## In-Ga compound In$_{2}$Ga (C2/m, monoclinic)
r2SCAN results
mean Bader effective charge Q$_{B}$ of In: 0.05 e
mean Bader effective charge Q$_{B}$ of Ga: -0.11 e

## Cs2LiGa3F12 (R-3m)
r2SCAN results
mean Bader effective charge Q$_{B}$ of Cs: 0.95 e
mean Bader effective charge Q$_{B}$ of Li: 0.93 e
mean Bader effective charge Q$_{B}$ of Ga: 2.21 e
mean Bader effective charge Q$_{B}$ of F: -0.79 e

## ST12 germanium
r2SCAN results
mean Bader effective charge Q$_{B}$ of Ge: 0.00 e

## BiIn2SbTe4 (P2/m)
r2SCAN+rVV10 results
mean Bader effective charge Q$_{B}$ of Bi: 0.70 e
mean Bader effective charge Q$_{B}$ of In: 0.55 e
mean Bader effective charge Q$_{B}$ of Sb: 0.54 e
mean Bader effective charge Q$_{B}$ of Te: -0.59 e

## Cu-Au compound Cu$_{2}$Au (Pnma, orthorhombic)
r2SCAN results
mean Bader effective charge Q$_{B}$ of Cu: 0.24 e
mean Bader effective charge Q$_{B}$ of Au: -0.48 e

## RbBaNpO4 (I4mm)
r2SCAN+U results
mean Bader effective charge Q$_{B}$ of Rb: 0.83 e
mean Bader effective charge Q$_{B}$ of Ba: 1.59 e
mean Bader effective charge Q$_{B}$ of Np: 2.63 e
mean Bader effective charge Q$_{B}$ of O: -1.26 e

## LiMnP$_{2}$S$_{6}$ (C2, monoclinic)
r2SCAN+rVV10 results
mean Bader effective charge Q$_{B}$ of Li: 0.90 e
mean Bader effective charge Q$_{B}$ of Mn: 1.32 e
mean Bader effective charge Q$_{B}$ of P: 1.29 e
mean Bader effective charge Q$_{B}$ of S: -0.80 e

## Nb4GeB2As (P-6m2)
r2SCAN results
mean Bader effective charge Q$_{B}$ of Nb: 1.27 e
mean Bader effective charge Q$_{B}$ of Ge: -0.85 e
mean Bader effective charge Q$_{B}$ of B: -1.59 e
mean Bader effective charge Q$_{B}$ of As: -1.07 e